compound & system & functional & remark & result \\
\hline
amorphous In-Ga-Zn oxide (In:Ga:Zn = 1:3:6) & O atom (neighbours Ga at 1.80 Å (which has 4 O), Zn at 1.90 Å (4 O), Zn at 1.97 Å (5 O); 3.32 Å from the defect) at an O vacancy holding one H (charge +1; as H on metal; the missing O was bonded to 1 Ga and 3 Zn; nearest metals Zn at 1.6 Å, Ga at 2.3 Å, Zn at 2.5 Å, Ga at 3.0 Å and Zn at 3.2 Å) & LAK ΔSCF on r2SCAN geometries & not checked against measurements; a learned potential made the glass; without the cell's charged background, about 0.2 eV higher per unit of positive charge & O 1s XPS binding energy shift vs. the mean over O atoms in the defect-free film -0.04 eV \\
unstrained Si0.75Ge0.25(001) with an overlayer of SiO2 & O atom (bonded to 2 Si at 1.59 to 1.66 Å with an angle of 132°; 3.4 Å from the defect's centre; 1.3 Å into the amorphous SiO2 from the interface) at a Ge dangling bond (backed by three Si) (charge -1; 0.4 Å into the Si0.75Ge0.25 from the interface) in a stack & PBEsol ΔSCF on HSE06 geometries & atoms' shifts narrowly missed their lab check; one small model of the interface; the alloy is an ordered stand-in & O 1s CLS vs. mean BE inside defect-free a-SiO2 -1.56 eV; initial-state contribution to the O 1s core-level shift relative to the mean line position inside defect-free amorphous SiO2 -0.78 eV; final-state term in ΔEB(O 1s), taking the interior mean of the defect-free amorphous SiO2 as zero -0.78 eV \\
gallium zinc oxide (amorphous, 1 Ga per 5 Zn) & O atom (neighbours Ga at 1.89 Å (which has 4 O), Zn at 1.94 Å (4 O), Zn at 2.05 Å (4 O), Zn at 2.16 Å (4 O); 2.61 Å from the defect) at interstitial H (charge -1; as H on metal; nearest metals Zn at 1.7 Å, Zn at 2.0 Å, Zn at 2.4 Å, Zn at 2.5 Å and Zn at 2.9 Å) & r2SCAN ΔSCF & not checked against measurements; a learned potential made the glass; usually not the lowest form at this charge; without the cell's charged background, about 0.2 eV higher per unit of positive charge & O 1s XPS binding energy shift vs. the mean over O atoms in the defect-free film -0.16 eV \\
amorphous In-Ga-Zn oxide (In:Ga:Zn = 1:2:1) & O atom (of those within 4 Å) whose 1s level changes most at an O vacancy (charge +2) & LAK ΔSCF on r2SCAN geometries & not checked against measurements; a learned potential made the glass; without the cell's charged background, about 0.2 eV higher per unit of positive charge; some sites aren't minima in HSE06; some sites include a lasting rearrangement of the glass & mean O 1s binding energy of 34 sites minus that of all O atoms in the defect-free film 0.48 eV; lowest of 34 site-resolved oxygen 1s binding-energy shifts, with the oxygen mean in the defect-free film taken as zero -0.49 eV; O 1s BE shift vs. the defect-free film's O mean (highest of 34 sites) 1.46 eV; mean O 1s binding-energy shift of the 6 sites coordinated by 2 Ga and 1 Zn, referenced to the mean for O in the defect-free film 0.57 eV; mean O 1s binding-energy shift of the 3 sites coordinated by 2 Ga and 2 Zn, referenced to the mean for O in the defect-free film 0.75 eV; average O 1s binding energy shift of the 3 O atoms coordinated by 3 Ga, with respect to the O average in the defect-free film 0.86 eV \\
amorphous HfO2 film on amorphous InGaZn4O7 & O atom (bonded to 3 Zn at 1.97 to 2.06 Å and 1 In at 2.07 Å; 4.4 Å from the defect's centre; 2.8 Å into the amorphous InGaZn4O7 from the interface) at an O vacancy (charge +2; 0.6 Å into the amorphous InGaZn4O7 from the interface) in a stack & r2SCAN ΔSCF on HSE06 geometries & atoms' shifts narrowly missed their lab check; one small model of the interface; includes a wider rearrangement of the stack & O 1s CLS vs. mean BE inside defect-free a-InGaZn4O7 0.31 eV \\
HfO2/SiO2 on strained Si0.75Ge0.25(001) with the in-plane lattice constant of Si & O atom (bonded to 2 Si at 1.61 to 1.62 Å with an angle of 152°; 3.0 Å from the defect's centre; 2.4 Å into the amorphous SiO2 from the Si0.75Ge0.25/SiO2 interface at the channel's upper face) at a Si dangling bond (backed by one Ge, one O and one Si) with added S (charge -1; 0.2 Å into the Si0.75Ge0.25 from the Si0.75Ge0.25/SiO2 interface at the channel's upper face) in a stack & HSE06 ΔSCF & atoms' shifts narrowly missed their lab check; one small model of the interface; the alloy is an ordered stand-in & defect-induced shift in the O 1s binding energy of the same atom -0.48 eV \\
bare Al(111) slab & O atom (bonded to C and Si; O-C 1.47 Å, O-Si 1.66 Å) of intact adsorbed Si(OEt)4, coverage 0.91 × 10¹⁴ cm⁻² & r2SCAN ΔSCF on r2SCAN+rVV10 geometries & not checked against measurements; the hole is probably overscreened in this small cell & core-level O 1s binding-energy shift (relative to O bonded to C and Si in gaseous Si(OEt)4, after adding the adsorbate-free surface's work function) 0.10 eV; final-state (screening) part of the O 1s shift (relative to O bonded to C and Si in gaseous Si(OEt)4, after adding the adsorbate-free surface's work function) -2.31 eV \\
gallium zinc oxide (amorphous, 1 Ga per 1 Zn) & O atom (of a hydroxyl; neighbours Zn at 2.05 Å (which has 4 O), Ga at 2.08 Å (5 O), Zn at 2.15 Å (4 O); H at 0.978 Å; 0.98 Å from the defect) at interstitial H (charge +1; as a hydroxyl; nearest metals Zn at 2.4 Å, Ga at 2.4 Å, Zn at 2.4 Å, Ga at 2.6 Å and Zn at 3.0 Å) & r2SCAN ΔSCF & a learned potential made the glass; without the cell's charged background, about 0.2 eV higher per unit of positive charge & O 1s XPS binding energy shift vs. the mean over O atoms in the defect-free film 1.57 eV \\